DFT results

At the r²SCAN+rVV10 level, a neutral tin antisite on the sulfur site (site 3 of 3) in ordered ZrSnS1.5Se2.5 (P3m1, no. 156) (pure-element reservoirs, 36-atom supercell) shows an E_f of 4.2 eV.
According to PBEsol, a neutral arsenic vacancy defect (next to 4 Al) in ordered In0.5Al2.5N2As (R3, no. 146) (pure-element reservoirs, 48-atom supercell) has an E_f of 2.5 eV.
At the rev-vdW-DF2 level, a neutral zinc antisite on the mercury site in ordered Hg0.25Zn0.75S0.75Se0.25 (R3m, no. 160) (pure-element reservoirs, 32-atom supercell) (remark: doubtful: it includes the strain energy of another functional's geometry) shows an E_f of -1.5 eV.
According to r2SCAN, a neutral Gd vacancy (site 1 of 4) in Ba3Gd4O9 (R3) (32-atom cell, from the pure elements) has an E_f of 12.2 eV.
According to MS-B86bl, a neutral carbon vacancy defect (next to 3 Mo and 3 Zr) in Zr2Ta2MoC5 (C2/m, no. 12) (pure-element reservoirs, 30-atom supercell) (remark: doubtful: it includes the strain energy of another functional's geometry) has an E_f of -0.3 eV.
At the r2SCAN level, a neutral niobium antisite on the manganese site (site 1 of 4) in Nb3Mn8Ir (P3m1, no. 156) (pure-element reservoirs, 36-atom supercell) shows an E_f of 0.9 eV.
According to r²SCAN+rVV10, a neutral iodine vacancy defect in ordered Hf0.5Ti0.5I3 (P-31m, no. 162) (pure-element reservoirs, 24-atom supercell) (remark: doubtful: the cells may differ in a second way, such as a distortion that only some of them made, so their differences needn't come from the stated change) has an E_f of 2.6 eV.
At the PBEsol level, a neutral boron vacancy defect in ScRhNi2B (P4/mmm, no. 123) (pure-element reservoirs, 30-atom supercell) shows an E_f of -0.7 eV.
At the HSE06 level, a neutral carbon interstitial defect in SrNiCu2 (R3m, no. 160) (pure-element reservoirs, 32-atom supercell) (remark: doubtful: it includes the strain energy of another functional's geometry) shows an E_f of 2.0 eV.
According to LDA, a neutral oxygen interstitial defect in LaPdAl11 (P-1, no. 2) (pure-element reservoirs, 26-atom supercell) (remark: doubtful: it includes the strain energy of another functional's geometry) has an E_f of -4.6 eV.
At the HSE06 level, a neutral fluorine vacancy defect (2-fold site) in Ra2MgF6 (I4/mmm, no. 139) (pure-element reservoirs, 45-atom supercell) (remark: doubtful: it includes the strain energy of another functional's geometry) shows an E_f of 6.8 eV.
At the MACE-MPA-0+D3(BJ) (machine-learned potential) level, a neutral potassium vacancy defect in Rb2KNbO4 (I-42m, no. 121) (pure-element reservoirs, 40-atom supercell) shows an E_f of 2.6 eV.
According to rMS-RPBEl, a neutral calcium vacancy defect in inverse perovskite Ca3TlN (pure-element reservoirs, 40-atom supercell) (remark: doubtful: it includes the strain energy of another functional's geometry) has an E_f of 2.5 eV.
At the PET-OMat-S (machine-learned potential) level, a neutral niobium antisite on the tantalum site in ordered Ta0.5Nb0.5W3 (Cmmm, no. 65) (pure-element reservoirs, 32-atom supercell) shows an E_f of 0.2 eV.
According to MS1, a neutral nitrogen interstitial defect in Rh4Cu5 (I4/mmm, no. 139) (27-atom supercell, Rh-rich conditions) (remark: doubtful: it includes the strain energy of another functional's geometry) has an E_f of 1.6 eV.
At the r2SCAN level, a neutral nitrogen vacancy defect (site 1 of 2) in ordered Hf3.5Ti0.5C3N (Cm, no. 8) (pure-element reservoirs, 32-atom supercell) (remark: doubtful) shows an E_f of 3.8 eV.
According to PBEsol, a neutral O interstitial in In2GaN3 (Cc) (36-atom cell, from the pure elements) has an E_f of 0.9 eV.
According to r2SCAN, a neutral platinum vacancy defect (site 4 of 5) in HfMn3Pt12 (P4/mmm, no. 123) (pure-element reservoirs, 32-atom supercell) has an E_f of 1.7 eV.
At the r²SCAN+D3(BJ) level, a neutral tungsten vacancy defect (next to 2 S and 4 Se) in WSSe (Pm, no. 6) (pure-element reservoirs, 24-atom supercell) shows an E_f of 5.1 eV.
According to PBEsol, a neutral silver vacancy defect (site 4 of 4) in Ag7Al (P-1, no. 2) (24-atom supercell, Ag-rich conditions) has an E_f of 0.9 eV.
According to LDA, a neutral boron vacancy defect (site 2 of 2) in Ga2B3P5 (Imm2, no. 44) (pure-element reservoirs, 30-atom supercell) (remark: doubtful: it includes the strain energy of another functional's geometry) has an E_f of 2.8 eV.
At the optB88-vdW level, a neutral antimony vacancy defect in Ca4Sb2S (I-42d, no. 122) (pure-element reservoirs, 28-atom supercell) shows an E_f of 3.8 eV.
At the HSE06 level, the neutral carbon self-interstitial in Y5CS5 (P-1, no. 2) (pure-element reservoirs, 33-atom supercell) (remark: doubtful: it includes the strain energy of another functional's geometry) shows an E_f of -0.3 eV.
According to r²SCAN+D3(BJ), a neutral P-on-Ga antisite (site 1 of 4) in In3Ga4P7 (R3m) (42-atom cell, from the pure elements) (remark: doubtful: it includes the strain energy of another functional's geometry) has an E_f of 3.0 eV.